Calculated properties

At the LC-ωPBE-D3(BJ)/SMD//B3LYP-D4 level, the breaking of the Si-Ge bond in a cluster model of SiGe, SiH2(GeH3)-GeH3, on reaction with HF2⁻ in the aqueous phase (cluster-continuum, 1 added explicit waters, etchant at 1 M, addition–elimination via an adduct) (remark: this method missed its lab check; a lower path may exist; with so few waters the barrier may be far off; ωB97M-V's barriers for Ge and SiGe are far above those from measured etch rates) shows a Gibbs energy barrier at 25 °C (largest rise from the reactants or any minimum reached first) of 111.0 kJ/mol and a log10 of the Eyring rate per bond in s⁻¹ (25 °C, 1 mol/L of etchant) of -6.7.
According to ωB97M-V/SMD//B3LYP-D4, the aqueous oxidation of the Si-Sb bond of SiH2(OH)-SbH2 (a cluster model of antimony-doped silicon) by H2O2 with F⁻ (3 further explicit waters, etchant at 1 mol/L, its parts already together, multistep oxidation) (remark: this method missed its lab check) has a Gibbs energy barrier at 25 °C (largest rise from the reactants or any minimum reached first) of 68.6 kJ/mol and a log10 of the Eyring rate per bond in s⁻¹ (25 °C, 1 mol/L of preassociated etchant) of 0.8.
According to ωB97M-V/C-PCM//B3LYP-D4, the wet chemical oxidation of the Ge-Si bond in SiGe (cluster model GeH2(SiH3)-SiH3) by aqueous H2O2 (6 additional explicit water molecules, 1 M etchant, stepwise oxidation) (remark: this method missed its lab check; a lower path may exist; ωB97M-V's barriers for Ge and SiGe are far above those from measured etch rates) has a Gibbs energy barrier at 25 °C (largest rise from the reactants or any minimum reached first) of 137.8 kJ/mol and a log10 of the Eyring rate per bond in s⁻¹ (25 °C, 1 mol/L of etchant) of -11.3.
According to LC-ωPBE-D3(BJ)/SMD//B3LYP-D4, reaction of Zn(OH)(H2O)2-OZn(OH)(H2O)2 with H2C2O4 in water breaking the Zn-O bond (cluster model of an In, Ga, Zn or Sn oxide such as IGZO or ITO) (3 extra explicit H2O, [etchant] = 1 M, incoming ligand coordinates to the metal first) (remark: this method missed its lab check; the metal has fewer neighbors than in many solids, so may react far more easily than its film; the metal may hold too few waters; ωB97M-V's barriers on metals are below measured ones; forms with a further bridge, which can be much lower, were left out) has a Gibbs energy barrier at 25 °C (largest rise from the reactants or any minimum reached first) of 28.4 kJ/mol and a log10 of the Eyring rate per bond in s⁻¹ (25 °C, 1 mol/L of etchant) of 7.8.
At the r²SCAN-D4/SMD//B3LYP-D4 level, cleavage of Ge–O in Ge(GeH3)2(OH)–OGeH3 by OH⁻ (aq.), native Ge oxide cluster model (plus 3 explicit H2O, etchant conc. 1 M, proceeding associatively) (remark: this method missed its lab check) shows a Gibbs energy barrier at 25 °C (largest rise from the reactants or any minimum reached first) of 33.3 kJ/mol and a log10 of the Eyring rate per bond in s⁻¹ (25 °C, 1 mol/L of etchant) of 7.0.
At the DLPNO-CCSD(T)/CBS//B3LYP-D4 plus ωB97M-V/SMD solvation level, the reaction of OH⁻ with SiF3-CH2OH in water that breaks the Si-C bond (cluster model of an as-made or post-plasma low-k film) (3 extra explicit H2O, [etchant] = 1 M, associative alternative to the lowest pathway found) (remark: this method missed its lab check) shows a Gibbs energy barrier at 25 °C (largest rise from the reactants or any minimum reached first) of 150.7 kJ/mol.
At the ωB97M-V/SMD//B3LYP-D4 level, aqueous H2O2 oxidation of Si–H in SiH3-H with F⁻ present (extra explicit H2O: 3, etchant: 1 M and preassociated, oxidation: multistep) (remark: this method missed its lab check) shows a Gibbs energy barrier at 25 °C (largest rise from the reactants or any minimum reached first) of 123.6 kJ/mol and a log10 of the Eyring rate per bond in s⁻¹ (25 °C, 1 mol/L of preassociated etchant) of -8.9.
At the LC-ωPBE-D3(BJ)/SMD//B3LYP-D4 level, HCl-induced splitting of Sn(OH)-OSnOH (SnO model cluster) at its Sn–O bond under aqueous conditions (explicit solvation by 3 extra waters, 1 molar etchant in preassociated form, bond from metal to entering group formed first) (remark: this method missed its lab check; rough, as its top isn't a saddle; the metal has fewer neighbors than in many solids, so may react far more easily than its film; the metal may hold too few waters; ωB97M-V's barriers on metals are below measured ones; forms with a further bridge, which can be much lower, were left out) shows a Gibbs energy barrier at 25 °C (largest rise from the reactants or any minimum reached first) of 18.5 kJ/mol and a log10 of the Eyring rate per bond in s⁻¹ (25 °C, 1 mol/L of preassociated etchant) of 9.5.
At the PBE0-D3(BJ)/SMD//B3LYP-D4 level, the breaking of the Si-O bond in a cluster model of SiO2, Si(OH)2F-OSiH3, on reaction with HF2⁻ in the aqueous phase (4 extra explicit H2O, [etchant] = 1 M, associative alternative to the lowest pathway found) (remark: this method missed its lab check) shows a Gibbs energy barrier at 25 °C (largest rise from the reactants or any minimum reached first) of 40.1 kJ/mol.
At the r²SCAN-D4/SMD//B3LYP-D4 level, the aqueous cleavage of the Si-Si bond of SiH(SiH3)(OH)-SiH3 (a cluster model of silicon) by OH⁻ with N(CH3)4⁺ (3 further explicit waters, etchant at 1 mol/L, its parts already together, associative path) (remark: this method missed its lab check) shows a Gibbs energy barrier at 25 °C (largest rise from the reactants or any minimum reached first) of 55.4 kJ/mol and a log10 of the Eyring rate per bond in s⁻¹ (25 °C, 1 mol/L of preassociated etchant) of 3.1.
At the PBE0-D3(BJ)/SMD//B3LYP-D4 level, bond-breaking attack by aqueous F⁻, with NH4⁺ present, on the Si–C bond of the low-k SiOCH model cluster Si(OH)2F–CH3 (associative mechanism, 3 additional explicit waters, preformed etchant complex at 1 mol/L) (remark: this method missed its lab check) shows a Gibbs energy barrier at 25 °C (largest rise from the reactants or any minimum reached first) of 164.6 kJ/mol and a log10 of the Eyring rate per bond in s⁻¹ (25 °C, 1 mol/L of preassociated etchant) of -16.1.
According to LC-ωPBE-D3(BJ)/SMD//B3LYP-D4, HF/H3O⁺-mediated Hf–O bond cleavage in Hf(OH)3–OTi(OH)3 in water, a cluster model of doped or mixed HfO2 (extra explicit H2O: 3, etchant: 1 M and pre-associated, path: alternative to the lowest found, first step: metal binds the incoming group) (remark: this method missed its lab check; the metal has fewer neighbors than in many solids, so may react far more easily than its film; the metal may hold too few waters; ωB97M-V's barriers on metals are below measured ones; forms with a further bridge, which can be much lower, were left out) has a Gibbs energy barrier at 25 °C (largest rise from the reactants or any minimum reached first) of 73.5 kJ/mol.